Computed values

## intermetallic Hf3ZrNi2 in Cmcm
r2SCAN results
D(EF): 0.72 per eV per atom

## SrSbS2I in P21/m
r2SCAN+rVV10 shifted to the HSE06 gap results
calculated onset–gap separation (E_onset − E_gap): 0.37 eV
photon energy at which the direct absorption coefficient reaches 10 μm⁻¹: 2.91 eV
direct absorption coefficient at 589 nm: 0.00 per μm
photovoltaic efficiency limit of a 0.5 μm film from direct optical transitions: 6.0 %

## intermetallic ScZrAg2 in P4mm
r2SCAN results
plasma frequency ωp: 3.54 eV
rms band velocity at the Fermi level: 3.36 ×10⁵ m/s
ρ0λ product: 14.8 ×10⁻¹⁶ Ω m²
lowest free-carrier plasma energy: 3.37 eV
largest principal plasma frequency: 3.85 eV
ρ0λ along the best axis: 13.1 ×10⁻¹⁶ Ω m²

## strontium lanthanum palladium germanide SrLaPd2Ge4 in Amm2
r2SCAN results
plasma frequency ωp: 4.68 eV
rms band velocity at the Fermi level: 6.88 ×10⁵ m/s
ρ0λ product: 15.8 ×10⁻¹⁶ Ω m²
lowest free-carrier plasma energy: 2.87 eV
largest principal plasma frequency: 5.68 eV
ρ0λ along the best axis: 10.7 ×10⁻¹⁶ Ω m²

## tetragonal dimolybdenum boride in I4/mcm
r2SCAN results
mean Bader atomic volume of molybdenum: 13.5 Å3
mean Bader atomic volume of boron: 9.3 Å3

## thallium strontium manganese iodide TlSrMnI5 in C2/c
r2SCAN+U+rVV10 results
net magnetization: 0.00 μ_B/atom

## intermetallic Sc6CoGa2 in P-62m
r2SCAN results
magnitude of CQ(Ga): 45.4 MHz
highest zero-field quadrupole resonance frequency of the Ga nuclei: 22.7 MHz

## vanadium gallium carbide V3GaC in Cmcm
r2SCAN results
shear elastic modulus: 93.0 GPa
Young's modulus (Y): 241 GPa
Poisson ratio: 0.29
theoretical density: 6.49 g/cc
inverse volume compressibility: 192 GPa
universal anisotropy index A^U: 0.76

## SrMgSi2 in Pnma
r2SCAN results
average net Bader charge per Sr atom: 1.31 e
average net Bader charge per Mg atom: 1.52 e
average net Bader charge per Si atom: -1.42 e

## C12H16Br2CuN2O3 in P-1
r2SCAN+rVV10 results
first-neighbor distance r(H–O): 0.98 angstrom
first-neighbor distance r(H–C): 1.08 angstrom
first-neighbor distance r(N–C): 1.34 angstrom
first-neighbor distance r(N–Cu): 1.97 angstrom
first-neighbor distance r(H–Br): 2.17 angstrom
first-neighbor distance r(Cu–Br): 2.43 angstrom

## La4NO3 in Cmmm
r2SCAN results
CIE L*: 81
color coordinate a*: -1
CIE 1976 b* coordinate: 79
chroma (C*ab): 79

## GdDyO2(OH)2 in Pm
r2SCAN results
energy offset ΔE to the next same-spin valence band: 0.31 eV

## rubidium nickel ruthenium bromide RbNiRuBr6 in P312
r2SCAN+U+rVV10 results
mh* (ab plane): 8.3 m0
hole effective mass along the c axis: 22 m0

## LaNiO6RuSr in Pc
r2SCAN+U shifted to the HSE06 gap results
calculated onset–gap separation (E_onset − E_gap): 0.06 eV
photon energy at which the direct absorption coefficient reaches 10 μm⁻¹: 2.97 eV
direct absorption coefficient at 589 nm: 0.00 per μm
photovoltaic efficiency limit of a 0.5 μm film from direct optical transitions: 8.3 %

## MoFe2Ni in P4/mmm
r2SCAN results
Mo atomic magnetic moment μ(Mo): -0.86 Bohr magnetons
Fe atomic magnetic moment μ(Fe): 1.96 Bohr magnetons
Ni atomic magnetic moment μ(Ni): -0.46 Bohr magnetons

## strontium zirconium vanadium oxide Sr2ZrVO6 in P2_1/c
r2SCAN+U results
K0: 172 GPa

## Sr2Cu2FeAlO7 in Ima2
r2SCAN+U results
magnitude of CQ(Al): 9.69 MHz
highest zero-field quadrupole resonance frequency of the Al nuclei: 2.90 MHz

## intermetallic HfVGa in Imma
r2SCAN results
density of states at the Fermi energy including spin-orbit interaction: 0.60 per eV per atom

## nickel tin germanide Ni2SnGe in P-6m2, 119Sn Mössbauer effect
r2SCAN results
Sn isomer shift δ (vs. CaSnO3 or SnO2): 1.85 mm/s
QS(Sn): -0.70 mm/s
main component Vzz of the EFG tensor at Sn: 8.50 ×10²¹ V/m²
EFG asymmetry parameter η at the Sn site: 0.00

## intermetallic CrPt6In in P4/mmm
r2SCAN results
first-neighbor distance r(Cr–Pt): 2.74 angstrom
shortest Pt–Pt distance: 2.74 angstrom
first-neighbor distance r(Pt–In): 2.80 angstrom

## CCo2SiY2 in Immm
r2SCAN results
calculated E_gap: 0.00 eV

## CaMg2Ag2Sn2 in R-3m
r2SCAN results
magnitude of CQ(Mg): 1.59 MHz
highest zero-field quadrupole resonance frequency of the Mg nuclei: 0.477 MHz
main component Vzz of the EFG tensor at Ag: 6.85 ×10²¹ V/m²
EFG asymmetry parameter η at the Ag site: 0.00

## intermetallic SrPdZnSn2 in P4/nmm
r2SCAN results
first-neighbor distance r(Pd–Sn): 2.66 angstrom
first-neighbor distance r(Zn–Sn): 2.77 angstrom
first-neighbor distance r(Sr–Sn): 3.46 angstrom

## silver chromium telluride Ag2CrTe4 in Imma
r2SCAN+rVV10 results
Te 5p orbital occupancy per atom: 4.4
mean energy of the filled tellurium 5p states measured from the Fermi level: -2.79 eV